Simulation summary

## HfZr₃Cu₂ in P4mm
AM05 results
electronic density of states near the Fermi level (within about 0.2 eV): 0.592 states/eV per atom

## SrMg2PtGe in I4mm
LDA (VWN) results
electronic density of states near the Fermi level (within about 0.2 eV): 0.449 states/eV per atom

## ScZnAg₂ in P4mm
vdW-DF2 results
electronic density of states near the Fermi level (within about 0.2 eV): 0.756 states/eV per atom
mean carrier speed at the Fermi energy: 3.019 10⁵ m/s

## BaSrIn in F4̄3m
rev-vdW-DF2 results
electronic density of states near the Fermi level (within about 0.2 eV): 1.302 states/eV per atom
mean carrier speed at the Fermi energy: 2.238 10⁵ m/s